Simulation summary

When ScTiRu₄AlSi (P4/mmm) is calculated with DFT (r2SCAN), the formation energy from the elements is -0.8 eV/atom. We ran hybrid DFT (HSE06) on ScInAl2O6 (P-3m1) and found that its calculated smallest valence-to-conduction band separation at the same k-point is 4.85 eV. When Al₈C₃N₄ (Cm) is calculated with r²SCANh, the calculated smallest valence-to-conduction band separation at the same k-point is 3.10 eV, the density is 3.15 g/cc and the formation energy with respect to competing phases is 51 meV per atom. In experiments on Al8C3N4 (R-3m), the density is 3.05 g/cm³. We ran hybrid DFT (HSE06) on ordered BeGeAs₀.₅P₁.₅ (C2) and found that its calculated energy gap is 1.5 eV. We ran r²SCAN+rVV10 on ordered CdTe₀.₈Se₀.₂ (P3m1) and found that its average volume per atom is 33 Å^3/atom. We ran r²SCAN+U on Ti3O4 (P1) and found that its magnetic moment is 0.0 μ_B/atom. We ran DFT (r2SCAN) on Be₂Si₂C₃ (P-4m2) and found that its electronic part of the relative permittivity at the r²SCAN level is 6.58. We ran DFT (r2SCAN) on Na₄Ga₃Ge₃O₁₂(OH) (P6₃) and found that its magnetic moment is 0.0 μ_B/atom. We ran hybrid DFT (HSE06) on AgZnAsO₄ (P6₃) and found that its calculated energy gap is 2.8 eV. We ran r²SCAN+rVV10 on an Er₂NiRhAs₂(11-28) slab (P-6m2) (ISPIN = 1) and found that its surface energy σ is 1.5 J m-2. We ran DFT (PBEsol) on the (001) surface of Li4Lu5Zr10N20 (C2/m) and found that its surface energy σ is 0.6 J m-2. We ran DFT (r2SCAN) on a Hf₅Ge₄(010) slab (Pnma) and found that its surface energy σ is 1.6 J m-2.